the reaction ZrBr* + H* → Zr* + HBr* on Al-terminated D023-ZrAl3(110) was studied in rev-vdW-DF2 (remark: this method missed its lab check; a lower minimum lies just before the saddle; the top lies below the separated reactants or products), where its barrier height from the separately adsorbed reactants equals 2.61 eV.
Within transition-state theory on RPBE with rev-vdW-DF2's prefactor, Ti_1 on clean RuAl(110) (remark: the same calculation in r2SCAN+rVV10 missed its lab check on barriers) is found to have a per-path rate constant for hopping in the direction with the second-lowest barrier at 25 °C of 1.4e-07 s⁻¹, a per-path rate constant for hopping in the direction with the second-lowest barrier at 100 °C of 0.0012 s⁻¹, a per-path rate constant for hopping in the direction with the second-lowest barrier at 250 °C of 38 s⁻¹ and a per-path rate constant for hopping in the direction with the second-lowest barrier at 400 °C of 12000 s⁻¹.
The Fe-B pair (FeGa–BGa) in α-gallium(III) nitride (charge 0, spin 5/2, about C1 symmetry, nucleus: Ga with 4 N at 1.95 to 1.96 Å, 3.24 Å from the atom with the most spin) was studied in r2SCAN on HSE06 geometries, where its nuclear quadrupole coupling constant (NQCC) of gallium-69 equals -2.29 MHz and its spin-up minus spin-down electron count in the atom's Voronoi cell equals 0.010 electrons.
The reaction TaCl5 → TaCl4* + Cl* (dissociative adsorption) on bare Pt(111) (1.07 nm² cell) was studied in RPBE//r2SCAN+rVV10 (remark: not checked against measurements; its electronic state is in doubt), where its ΔE_ads before reaction (negative if bound) equals 0.46 eV and its reaction energy ΔE, separated reactants → product equals 0.08 eV.
Within HSE06 ΔSCF on r2SCAN+rVV10 geometries, an O atom (bonded to C, and to Zr of the surface) of intact adsorbed EtCOOH on clean m-ZrO2(-111) (areal coverage of 0.75 per square nanometer) (remark: not checked against measurements; at best metastable, as a reacted form is lower; a bond of the surface opens) is found to have a core-level O 1s binding-energy shift relative to O bonded to C in gaseous EtCOOH of -1.93 eV.
heavily doped CdTe (F-43m) with 1.56% substitution of Cd by Al ([Al] = 2.3×10²⁰ cm⁻³) (host at its undoped r2SCAN+rVV10 lattice constants, with regularly spaced neutral dopants) was studied in r2SCAN (remark: not checked against measurements), where its average linear lattice strain if the cell were allowed to relax equals 0.033 %, its solute lattice expansion coefficient (linear strain per solute number density) equals 1.47 Å^3 and its theoretical ΔE_g from dopant-induced strain only equals -0.003 eV.
The vacancy-Y pair (VO–YZr) in HZO (HfZrO4) (space group Pc) (1Hf+2Zr-coordinated O site (mean 2.11 Å), net spin polarization 1 μB in the -2 charge state and 0 μB in the -3 charge state) was studied in HISS (remark: one charge is never the lowest (negative U); the pair isn't bound at some charges), where its configuration coordinate displacement ΔQ for the -2/-3 transition equals 4.12 amu^½ Å and its ΔR_max between charge states -2 and -3 equals 0.37 Å.
A substitutional Ag impurity at the Si site (AgSi) in 3C-silicon carbide (space group F-43m) (total magnetic moment 3 μB for q = 0 and 2 μB for q = -1) was studied in HSE06 (remark: the spin is unsure), where its (0/-) charge transition level above the VBM equals 1.59 eV and its (0/-) charge transition level below the CBM equals 0.63 eV.